Calculated properties

crystal, space group, theory, remark, net magnetic moment [μB per atom]
KGd4H3Br8, P-6m2, r2SCAN meta-GGA, the magnetic order is undecided, 0.00
LuMnAl2, Cmcm, r2SCAN meta-GGA, -, 0.77
MgNb2RuSe6, P2/m, r2SCAN+rVV10, the magnetic order is undecided, 0.00
Sr4Ni2O7, P2_1/c, r2SCAN+U, the magnetic order is undecided, 0.15